Calculated properties

Formula & Method & Remark & Result \\
\hline
H interstitial in amorphous In-Zn-O (In:Zn = 1:3) & HSE06 (relaxed in HSE06) & a learned potential made the glass; not checked against measurements & SD over sites of the lowest one-hop proton transfer barrier to another O, charge state +1 0.24 eV \\
interstitial H in amorphous InGaZnO4 (cooled at 3 K/ps) & HISS & a learned potential made the glass; not checked against measurements & SD over sites of the lowest one-hop proton transfer barrier to another O, charge state +1 0.24 eV \\
an O vacancy holding two H in amorphous In-Ga-Zn oxide (In:Ga:Zn = 3:2:1) & HISS & a learned potential made the glass; not checked against measurements; in r2SCAN it would probably ionise first at some sites; a larger cell would probably lower r2SCAN's barrier at some sites & standard deviation σ over sites of the smallest single-jump barrier from two H on metal atoms to molecular H$_2$ in the 0 charge state 0.30 eV \\
doubly H-occupied O vacancy in amorphous gallium zinc oxide (Ga/Zn = 1/1) & HSE06 & a learned potential made the glass; not checked against measurements & standard deviation over sites of the lowest single-hop migration barrier for H moving between metal atoms, charge state 0 0.58 eV; standard deviation σ over sites of the smallest single-jump barrier from two H on metal atoms to molecular H$_2$ in the 0 charge state 0.31 eV; s.d. among sites of the barrier for the easiest single hop taking two metal-bound hydrogen atoms to one metal-bound hydrogen atom and an OH group (defect charge 0) 0.21 eV \\
O vacancy holding two H in amorphous In-Ga-Zn oxide (In:Ga:Zn = 2:1:2) & DD-PBE0 & a learned potential made the glass; not checked against measurements; a larger cell would probably lower r2SCAN's barrier at some sites & s.d. among sites of the barrier for the easiest single hop taking two metal-bound hydrogen atoms to one metal-bound hydrogen atom and an OH group (defect charge 0) 0.36 eV; standard deviation σ over sites of the smallest single-jump barrier from two H on metal atoms to molecular H$_2$ in the 0 charge state 0.41 eV \\
H_i defect in amorphous In-Ga-Zn oxide, cation ratio In:Ga:Zn = 1:1:4 & DD-PBE0 & a learned potential made the glass; not checked against measurements; only 11 of 24 sites gave a value; in r2SCAN it would probably ionise first at some sites; a larger cell would probably lower r2SCAN's barrier at most sites & σ(E$_m$,min) over sites, metal-bound H → OH, q = -1 0.24 eV \\
single H substituting for one O in amorphous In–Zn oxide of composition In:Zn = 1:5 & HSE06 (relaxed in HSE06) & a learned potential made the glass; not checked against measurements; in r2SCAN it would probably ionise first at some sites & σ(E$_m$,min) over sites, metal-bound H → OH, q = +1 0.23 eV \\
H_i defect in amorphous In-Ga-Zn oxide, cation ratio In:Ga:Zn = 5:1:3 & DD-PBE0 & a learned potential made the glass; not checked against measurements; only 4 of 24 sites gave a value; in r2SCAN it would probably ionise first at some sites; a larger cell would probably lower r2SCAN's barrier at most sites & σ(E$_m$,min) over sites, metal-bound H → OH, q = -1 0.15 eV \\
an O vacancy holding two H in amorphous In-Ga-Zn oxide (In:Ga:Zn = 1:3:6) & HSE06 (relaxed in HSE06) & a learned potential made the glass; not checked against measurements; a larger cell would probably lower r2SCAN's barrier at some sites & standard deviation σ over sites of the smallest single-jump barrier from two H on metal atoms to molecular H$_2$ in the 0 charge state 0.48 eV \\
hydrogen-occupied oxygen vacancy (one H) in a-In-Ga-Zn-O, metal atomic ratio In:Ga:Zn = 3:1:2 & HISS & a learned potential made the glass; not checked against measurements; in r2SCAN it would probably ionise first at some sites & σ(E$_m$,min) over sites, metal-bound H → OH, q = +1 0.50 eV; standard deviation over sites of the lowest single-hop migration barrier for H moving between metal atoms, charge state +1 0.54 eV \\
H interstitial in amorphous In-Ga-O (In:Ga = 2:1) & HSE06 (relaxed in HSE06) & a learned potential made the glass; not checked against measurements; in r2SCAN it would probably ionise first at some sites & standard deviation over sites of the lowest single-hop migration barrier for H moving between metal atoms, charge state -1 0.32 eV \\
an O vacancy holding one H in amorphous In-Ga oxide (In:Ga = 1:5) & HSE06 (relaxed in HSE06) & a learned potential made the glass; not checked against measurements & standard deviation over sites of the lowest single-hop migration barrier for H moving between metal atoms, charge state +1 0.58 eV; σ(E$_m$,min) over sites, metal-bound H → OH, q = +1 0.26 eV \\